Calculated properties

r2SCAN gives TlBO2 [#76] a rate of change of the band gap with pressure of -35.5 meV/GPa, a theoretical volumetric deformation potential of the energy gap of 0.67 eV, a theoretical slope of the minimum direct gap vs. ln(V/V0) of 0.67 eV and a K of 18.8 GPa.